Relaxed structures from a DFT study of ZnO (P63mc); wurtzite structure, under a constant hydrostatic pressure of 4 GPa, in shear on (0001) along [1-100]

They can include metastable forms, forms that only their symmetry keeps from distorting, and reference structures, such as a clean host or a free molecule. Many lattices were held, and may come from another functional.

The crystal (ZnO), relaxed in r2SCAN with the lattice free, under a hydrostatic pressure of 4 GPa:
{"group": "P6_3mc", "cell": {"a": 3.213, "c": 5.172}, "sites": [["O", "2b", "1/3", "2/3", 0.3785], ["Zn", "2b", "1/3", "2/3", 0.9985]]}

The crystal (ZnO), relaxed in r2SCAN with its shear strain held at 1.4% and its other strains free, under a hydrostatic pressure of 4 GPa:
{"group": "Cm", "cell": {"a": 5.564, "b": 3.214, "c": 5.172, "beta": 90.8}, "sites": [["O", "2a", 0.1675, 0.5, 0.1216], ["O", "2a", 0.334, 0, 0.6216], ["Zn", "2a", 0.1659, 0.5, 0.5014], ["Zn", "2a", 0.3326, 0, 0.0014]]}

The crystal (ZnO), relaxed in r2SCAN with its shear strain held at 3.5% and its other strains free, under a hydrostatic pressure of 4 GPa:
{"group": "Cm", "cell": {"a": 5.557, "b": 3.215, "c": 5.177, "beta": 92.0}, "sites": [["O", "2a", 0.1691, 0.5, 0.1218], ["O", "2a", 0.3348, 0, 0.6218], ["Zn", "2a", 0.1646, 0.5, 0.5012], ["Zn", "2a", 0.3314, 0, 0.0012]]}

The crystal (ZnO), relaxed in r2SCAN with its shear strain held at 7% and its other strains free, under a hydrostatic pressure of 4 GPa:
{"group": "Cm", "cell": {"a": 5.537, "b": 3.218, "c": 5.191, "beta": 94.0}, "sites": [["O", "2a", 0.1723, 0.5, 0.1227], ["O", "2a", 0.3359, 0, 0.6225], ["Zn", "2a", 0.1624, 0.5, 0.5004], ["Zn", "2a", 0.3294, 0, 0.0004]]}

The crystal (ZnO), relaxed in r2SCAN with its shear strain held at 10.5% and its other strains free, under a hydrostatic pressure of 4 GPa:
{"group": "Cm", "cell": {"a": 5.505, "b": 3.223, "c": 5.213, "beta": 95.98}, "sites": [["O", "2a", 0.1768, 0.5, 0.1241], ["O", "2a", 0.3358, 0, 0.6235], ["Zn", "2a", 0.1595, 0.5, 0.4991], ["Zn", "2a", 0.3279, 0, 0.9993]]}

The crystal (ZnO), relaxed in r2SCAN with its shear strain held at 14% and its other strains free, under a hydrostatic pressure of 4 GPa:
{"group": "Cm", "cell": {"a": 5.461, "b": 3.229, "c": 5.243, "beta": 97.94}, "sites": [["O", "2a", 0.1822, 0.5, 0.1263], ["O", "2a", 0.3351, 0, 0.6247], ["Zn", "2a", 0.1563, 0.5, 0.4972], ["Zn", "2a", 0.3264, 0, 0.9978]]}

The crystal (ZnO), relaxed in r2SCAN with its shear strain held at 17.5% and its other strains free, under a hydrostatic pressure of 4 GPa:
{"group": "Cm", "cell": {"a": 5.41, "b": 3.238, "c": 5.275, "beta": 99.88}, "sites": [["O", "2a", 0.1882, 0.5, 0.1287], ["O", "2a", 0.3342, 0, 0.6259], ["Zn", "2a", 0.1533, 0.5, 0.4952], ["Zn", "2a", 0.3243, 0, 0.9962]]}

The crystal (ZnO), relaxed in r2SCAN with its shear strain held at 21% and its other strains free, under a hydrostatic pressure of 4 GPa:
{"group": "Cm", "cell": {"a": 5.355, "b": 3.246, "c": 5.31, "beta": 101.8}, "sites": [["O", "2a", 0.1947, 0.5, 0.1317], ["O", "2a", 0.3331, 0, 0.6272], ["Zn", "2a", 0.1502, 0.5, 0.4929], ["Zn", "2a", 0.322, 0, 0.9943]]}

The crystal (ZnO), relaxed in r2SCAN with its shear strain held at 24.5% and its other strains free, under a hydrostatic pressure of 4 GPa:
{"group": "Cm", "cell": {"a": 5.301, "b": 3.251, "c": 5.35, "beta": 103.7}, "sites": [["O", "2a", 0.2023, 0.5, 0.1354], ["O", "2a", 0.3315, 0, 0.6284], ["Zn", "2a", 0.146, 0.5, 0.4902], ["Zn", "2a", 0.3203, 0, 0.992]]}

The crystal (ZnO), relaxed in r2SCAN with its shear strain held at 28% and its other strains free, under a hydrostatic pressure of 4 GPa:
{"group": "Cm", "cell": {"a": 5.251, "b": 3.248, "c": 5.397, "beta": 105.56}, "sites": [["O", "2a", 0.2108, 0.5, 0.1397], ["O", "2a", 0.3295, 0, 0.63], ["Zn", "2a", 0.1406, 0.5, 0.4866], ["Zn", "2a", 0.3192, 0, 0.9897]]}

The crystal (ZnO), relaxed in r2SCAN with its shear strain held at 35% and its other strains free, under a hydrostatic pressure of 4 GPa:
{"group": "Cm", "cell": {"a": 5.181, "b": 3.216, "c": 5.503, "beta": 109.2}, "sites": [["O", "2a", 0.1748, 0.5, 0.3669], ["O", "2a", 0.2695, 0, 0.8495], ["Zn", "2a", 0.1804, 0.5, 0.0159], ["Zn", "2a", 0.3753, 0, 0.5217]]}

The crystal (ZnO), relaxed in r2SCAN with its shear strain held at 31.5% and its other strains free, under a hydrostatic pressure of 4 GPa:
{"group": "Cm", "cell": {"a": 5.21, "b": 3.237, "c": 5.447, "beta": 107.4}, "sites": [["O", "2a", 0.2202, 0.5, 0.1448], ["O", "2a", 0.3274, 0, 0.6315], ["Zn", "2a", 0.1333, 0.5, 0.4829], ["Zn", "2a", 0.319, 0, 0.9869]]}

The crystal (ZnO), relaxed in PBEsol with the lattice free, under a hydrostatic pressure of 4 GPa:
{"group": "P6_3mc", "cell": {"a": 3.203, "c": 5.171}, "sites": [["O", "2b", "1/3", "2/3", 0.3779], ["Zn", "2b", "1/3", "2/3", 0.9991]]}

The crystal (ZnO), relaxed in PBEsol with its shear strain held at 1.4% and its other strains free, under a hydrostatic pressure of 4 GPa:
{"group": "Cm", "cell": {"a": 5.547, "b": 3.203, "c": 5.172, "beta": 90.8}, "sites": [["O", "2a", 0.1676, 0.5, 0.1221], ["O", "2a", 0.3341, 0, 0.6221], ["Zn", "2a", 0.1658, 0.5, 0.5009], ["Zn", "2a", 0.3325, 0, 0.0009]]}

The crystal (ZnO), relaxed in PBEsol with its shear strain held at 3.5% and its other strains free, under a hydrostatic pressure of 4 GPa:
{"group": "Cm", "cell": {"a": 5.542, "b": 3.205, "c": 5.176, "beta": 92.0}, "sites": [["O", "2a", 0.1692, 0.5, 0.1223], ["O", "2a", 0.3349, 0, 0.6223], ["Zn", "2a", 0.1645, 0.5, 0.5007], ["Zn", "2a", 0.3314, 0, 0.0007]]}

The crystal (ZnO), relaxed in PBEsol with its shear strain held at 7% and its other strains free, under a hydrostatic pressure of 4 GPa:
{"group": "Cm", "cell": {"a": 5.521, "b": 3.208, "c": 5.187, "beta": 94.0}, "sites": [["O", "2a", 0.1726, 0.5, 0.1231], ["O", "2a", 0.3357, 0, 0.6229], ["Zn", "2a", 0.1621, 0.5, 0.5], ["Zn", "2a", 0.3296, 0, 0.0001]]}

The crystal (ZnO), relaxed in PBEsol with its shear strain held at 10.5% and its other strains free, under a hydrostatic pressure of 4 GPa:
{"group": "Cm", "cell": {"a": 5.492, "b": 3.215, "c": 5.208, "beta": 95.99}, "sites": [["O", "2a", 0.1769, 0.5, 0.1244], ["O", "2a", 0.3358, 0, 0.6237], ["Zn", "2a", 0.1594, 0.5, 0.4988], ["Zn", "2a", 0.3279, 0, 0.9991]]}

The crystal (ZnO), relaxed in PBEsol with its shear strain held at 14% and its other strains free, under a hydrostatic pressure of 4 GPa:
{"group": "Cm", "cell": {"a": 5.45, "b": 3.222, "c": 5.232, "beta": 97.95}, "sites": [["O", "2a", 0.1822, 0.5, 0.1263], ["O", "2a", 0.3352, 0, 0.6247], ["Zn", "2a", 0.1564, 0.5, 0.4972], ["Zn", "2a", 0.3262, 0, 0.9978]]}

The crystal (ZnO), relaxed in PBEsol with its shear strain held at 17.5% and its other strains free, under a hydrostatic pressure of 4 GPa:
{"group": "Cm", "cell": {"a": 5.401, "b": 3.232, "c": 5.261, "beta": 99.91}, "sites": [["O", "2a", 0.1885, 0.5, 0.1287], ["O", "2a", 0.334, 0, 0.6257], ["Zn", "2a", 0.153, 0.5, 0.4952], ["Zn", "2a", 0.3245, 0, 0.9963]]}

The crystal (ZnO), relaxed in PBEsol with its shear strain held at 21% and its other strains free, under a hydrostatic pressure of 4 GPa:
{"group": "Cm", "cell": {"a": 5.347, "b": 3.241, "c": 5.294, "beta": 101.84}, "sites": [["O", "2a", 0.1958, 0.5, 0.1318], ["O", "2a", 0.3322, 0, 0.6268], ["Zn", "2a", 0.1491, 0.5, 0.4928], ["Zn", "2a", 0.323, 0, 0.9946]]}

The crystal (ZnO), relaxed in PBEsol with its shear strain held at 24.5% and its other strains free, under a hydrostatic pressure of 4 GPa:
{"group": "Cm", "cell": {"a": 5.292, "b": 3.246, "c": 5.33, "beta": 103.75}, "sites": [["O", "2a", 0.2037, 0.5, 0.1354], ["O", "2a", 0.3301, 0, 0.6279], ["Zn", "2a", 0.1446, 0.5, 0.4901], ["Zn", "2a", 0.3215, 0, 0.9926]]}

The crystal (ZnO), relaxed in PBEsol with its shear strain held at 28% and its other strains free, under a hydrostatic pressure of 4 GPa:
{"group": "Cm", "cell": {"a": 5.243, "b": 3.246, "c": 5.374, "beta": 105.63}, "sites": [["O", "2a", 0.2125, 0.5, 0.1398], ["O", "2a", 0.3279, 0, 0.6291], ["Zn", "2a", 0.1392, 0.5, 0.4868], ["Zn", "2a", 0.3204, 0, 0.9903]]}

The crystal (ZnO), relaxed in PBEsol with its shear strain held at 35% and its other strains free, under a hydrostatic pressure of 4 GPa:
{"group": "Cm", "cell": {"a": 5.173, "b": 3.217, "c": 5.481, "beta": 109.28}, "sites": [["O", "2a", 0.1759, 0.5, 0.3676], ["O", "2a", 0.2685, 0, 0.8497], ["Zn", "2a", 0.1801, 0.5, 0.0155], ["Zn", "2a", 0.3755, 0, 0.5212]]}

The crystal (ZnO), relaxed in PBEsol with its shear strain held at 38.5% and its other strains free, under a hydrostatic pressure of 4 GPa:
{"group": "Cm", "cell": {"a": 5.176, "b": 3.175, "c": 5.55, "beta": 111.02}, "sites": [["O", "2a", 0.1813, 0.5, 0.3667], ["O", "2a", 0.2541, 0, 0.8426], ["Zn", "2a", 0.1736, 0.5, 0.0182], ["Zn", "2a", 0.3911, 0, 0.5265]]}

The crystal (ZnO), relaxed in PBEsol with its shear strain held at 31.5% and its other strains free, under a hydrostatic pressure of 4 GPa:
{"group": "Cm", "cell": {"a": 5.2, "b": 3.238, "c": 5.424, "beta": 107.48}, "sites": [["O", "2a", 0.2215, 0.5, 0.1447], ["O", "2a", 0.326, 0, 0.6306], ["Zn", "2a", 0.1329, 0.5, 0.4831], ["Zn", "2a", 0.3196, 0, 0.9876]]}

The crystal (ZnO), relaxed in RPBE with the lattice free, under a hydrostatic pressure of 4 GPa:
{"group": "P6_3mc", "cell": {"a": 3.285, "c": 5.297}, "sites": [["O", "2b", "1/3", "2/3", 0.3782], ["Zn", "2b", "1/3", "2/3", 0.9988]]}

The crystal (ZnO), relaxed in RPBE with its shear strain held at 1.4% and its other strains free, under a hydrostatic pressure of 4 GPa:
{"group": "Cm", "cell": {"a": 5.688, "b": 3.285, "c": 5.299, "beta": 90.8}, "sites": [["O", "2a", 0.1675, 0.5, 0.1219], ["O", "2a", 0.334, 0, 0.6219], ["Zn", "2a", 0.1659, 0.5, 0.5011], ["Zn", "2a", 0.3326, 0, 0.0011]]}

The crystal (ZnO), relaxed in RPBE with its shear strain held at 3.5% and its other strains free, under a hydrostatic pressure of 4 GPa:
{"group": "Cm", "cell": {"a": 5.682, "b": 3.286, "c": 5.302, "beta": 92.0}, "sites": [["O", "2a", 0.1689, 0.5, 0.1221], ["O", "2a", 0.3348, 0, 0.622], ["Zn", "2a", 0.1648, 0.5, 0.5009], ["Zn", "2a", 0.3315, 0, 0.001]]}

The crystal (ZnO), relaxed in RPBE with its shear strain held at 7% and its other strains free, under a hydrostatic pressure of 4 GPa:
{"group": "Cm", "cell": {"a": 5.665, "b": 3.289, "c": 5.315, "beta": 94.0}, "sites": [["O", "2a", 0.1718, 0.5, 0.1227], ["O", "2a", 0.3357, 0, 0.6225], ["Zn", "2a", 0.1628, 0.5, 0.5004], ["Zn", "2a", 0.3297, 0, 0.0004]]}

The crystal (ZnO), relaxed in RPBE with its shear strain held at 10.5% and its other strains free, under a hydrostatic pressure of 4 GPa:
{"group": "Cm", "cell": {"a": 5.634, "b": 3.295, "c": 5.335, "beta": 95.98}, "sites": [["O", "2a", 0.1756, 0.5, 0.1238], ["O", "2a", 0.3358, 0, 0.6233], ["Zn", "2a", 0.1606, 0.5, 0.4993], ["Zn", "2a", 0.328, 0, 0.9995]]}

The crystal (ZnO), relaxed in RPBE with its shear strain held at 14% and its other strains free, under a hydrostatic pressure of 4 GPa:
{"group": "Cm", "cell": {"a": 5.596, "b": 3.302, "c": 5.363, "beta": 97.95}, "sites": [["O", "2a", 0.1802, 0.5, 0.1254], ["O", "2a", 0.3354, 0, 0.6243], ["Zn", "2a", 0.1582, 0.5, 0.498], ["Zn", "2a", 0.3262, 0, 0.9983]]}

The crystal (ZnO), relaxed in RPBE with its shear strain held at 17.5% and its other strains free, under a hydrostatic pressure of 4 GPa:
{"group": "Cm", "cell": {"a": 5.549, "b": 3.311, "c": 5.395, "beta": 99.89}, "sites": [["O", "2a", 0.1856, 0.5, 0.1275], ["O", "2a", 0.3345, 0, 0.6253], ["Zn", "2a", 0.1555, 0.5, 0.4963], ["Zn", "2a", 0.3245, 0, 0.9968]]}

The crystal (ZnO), relaxed in RPBE with its shear strain held at 21% and its other strains free, under a hydrostatic pressure of 4 GPa:
{"group": "Cm", "cell": {"a": 5.497, "b": 3.318, "c": 5.432, "beta": 101.82}, "sites": [["O", "2a", 0.1919, 0.5, 0.1302], ["O", "2a", 0.333, 0, 0.6264], ["Zn", "2a", 0.1524, 0.5, 0.4943], ["Zn", "2a", 0.3228, 0, 0.9952]]}

The crystal (ZnO), relaxed in RPBE with its shear strain held at 24.5% and its other strains free, under a hydrostatic pressure of 4 GPa:
{"group": "Cm", "cell": {"a": 5.445, "b": 3.324, "c": 5.473, "beta": 103.72}, "sites": [["O", "2a", 0.1989, 0.5, 0.1333], ["O", "2a", 0.331, 0, 0.6275], ["Zn", "2a", 0.1488, 0.5, 0.492], ["Zn", "2a", 0.3213, 0, 0.9933]]}

The crystal (ZnO), relaxed in RPBE with its shear strain held at 28% and its other strains free, under a hydrostatic pressure of 4 GPa:
{"group": "Cm", "cell": {"a": 5.394, "b": 3.325, "c": 5.52, "beta": 105.59}, "sites": [["O", "2a", 0.2068, 0.5, 0.1369], ["O", "2a", 0.3288, 0, 0.6287], ["Zn", "2a", 0.1444, 0.5, 0.4893], ["Zn", "2a", 0.3201, 0, 0.9911]]}

The crystal (ZnO), relaxed in RPBE with its shear strain held at 31.5% and its other strains free, under a hydrostatic pressure of 4 GPa:
{"group": "Cm", "cell": {"a": 5.351, "b": 3.32, "c": 5.571, "beta": 107.43}, "sites": [["O", "2a", 0.2154, 0.5, 0.1411], ["O", "2a", 0.3264, 0, 0.63], ["Zn", "2a", 0.1387, 0.5, 0.4862], ["Zn", "2a", 0.3195, 0, 0.9887]]}

The crystal (ZnO), relaxed in RPBE with its shear strain held at 35% and its other strains free, under a hydrostatic pressure of 4 GPa:
{"group": "Cm", "cell": {"a": 5.319, "b": 3.306, "c": 5.628, "beta": 109.23}, "sites": [["O", "2a", 0.1765, 0.5, 0.3686], ["O", "2a", 0.2748, 0, 0.8542], ["Zn", "2a", 0.1797, 0.5, 0.0139], ["Zn", "2a", 0.3689, 0, 0.5173]]}

The crystal (ZnO), relaxed in RPBE with its shear strain held at 38.5% and its other strains free, under a hydrostatic pressure of 4 GPa:
{"group": "Cm", "cell": {"a": 5.335, "b": 3.263, "c": 5.698, "beta": 110.97}, "sites": [["O", "2a", 0.1877, 0.5, 0.3695], ["O", "2a", 0.2554, 0, 0.8476], ["Zn", "2a", 0.1656, 0.5, 0.0153], ["Zn", "2a", 0.3913, 0, 0.5217]]}

The crystal (ZnO), relaxed in RPBE with its shear strain held at 36.75% and its other strains free, under a hydrostatic pressure of 4 GPa:
{"group": "Cm", "cell": {"a": 5.314, "b": 3.29, "c": 5.661, "beta": 110.11}, "sites": [["O", "2a", 0.1793, 0.5, 0.3682], ["O", "2a", 0.2678, 0, 0.8512], ["Zn", "2a", 0.1765, 0.5, 0.0151], ["Zn", "2a", 0.3764, 0, 0.5194]]}

The crystal (ZnO), relaxed in RPBE with its shear strain held at 33.39% and its other strains free, under a hydrostatic pressure of 4 GPa:
{"group": "Cm", "cell": {"a": 5.332, "b": 3.314, "c": 5.601, "beta": 108.41}, "sites": [["O", "2a", 0.2207, 0.5, 0.1437], ["O", "2a", 0.3248, 0, 0.6307], ["Zn", "2a", 0.1344, 0.5, 0.4843], ["Zn", "2a", 0.3201, 0, 0.9873]]}
